sodium metaborate (P21/c) by r2SCAN => crystal density 2.48 g/cm³, energy relative to the most stable decomposition products 35 meV per atom, crystal binding energy relative to isolated atoms 5.64 eV/atom; vs measured: NaBO2 (R-3c): density 2464 kg/m³ (298 K)